a free-standing (010) film of 6 cation layers cut from monoclinic (P21/c) ZrO2, with 2 NH3 taken up on each face per 27 Å² cell
functional: one-shot HSE06 on r2SCAN+rVV10 orbitals and geometries
remark: not checked against measurements; sensitive to the arrangement of H
ionization energy shift with respect to the bare film (referenced to the bulk band edge, average of both faces): -3.26 eV

a free-standing (111) film of 5 cation layers cut from monoclinic (P21/c) HfO2, with 4 H2O taken up on each face per 49 Å² cell
functional: one-shot HSE06 on r2SCAN+rVV10 orbitals and geometries
remark: not checked against measurements; sensitive to the arrangement of H
ionization energy shift with respect to the bare film (referenced to the bulk band edge, average of both faces): -1.06 eV

vacuum-separated Hf0.5Zr0.5O2 (101) slab containing 5 cation planes and constructed from the tetragonal structure (space group P42/nmc), indexed with a = 3.6 Å, b = 3.6 Å, c = 5.2 Å, alternating Hf/Zr layers, coverage of 4 H2O per 45 Å² surface cell on each side
functional: one-shot HSE06 on r2SCAN+rVV10 orbitals and geometries
remark: not checked against measurements; it may have no barrier to the lower form; sensitive to the arrangement of H; only metastable
ionization energy shift with respect to the bare film (referenced to the bulk band edge, average of both faces): -1.85 eV